{"formula": "C10H14O4Pt", "sg": "P-1", "case": "at 2 GPa", "xc": "HISS", "average electron effective mass [m_0]": 2.26}
{"formula": "CO2 phase III", "case": "at 4 GPa", "xc": "DFT-r2SCAN", "average electron effective mass [m_0]": 1.30}